DFT results

Formula & Symmetry & Functional & B/G & Longitudinal elastic wave velocity (v$_{l}$) [km s⁻¹] & Shear wave velocity [km s⁻¹] & Average acoustic velocity [km s⁻¹] & θ$_{D}$ [K] & Minimum lattice thermal conductivity κ$_{min}$ [W/m·K] \\
\hline
Sm$_{3}$OsO$_{7}$ & Cmcm & DFT (r2SCAN) & 1.82 & 5.52 & 3.11 & 3.46 & 432 & 1.2 \\